compound  space group  case  theory  remark  result
Co4TaYB4  P4/mmm, No. 123  neutral Y_Co, cell size N_atoms = 40  r²SCAN  -  D(E) averaged from about 0.4 eV below to about 0.4 eV above E_F 0.525 states/eV per atom
KCuSe  P63/mmc  (11-20) surface, 8.2 Å film  HSE06  -  surface energy γ 0.33 J/m^2
magnesium carbodiimide  R-3m, No. 166  (10-10) slab, 5.6 Å thick  HSE06  doubtful: the cells may differ in a second way, such as a distortion that only some of them made, so their differences needn't come from the stated change  calculated direct gap E_g,dir 2.607 eV
Zn3Ba4Ge  Pmm2, No. 25  neutral v_Zn (site 1 of 3), 32-atom supercell, elemental reference states  r²SCAN+SOC  doubtful: it includes the strain energy of another functional's geometry  formation energy E_f 0.82 eV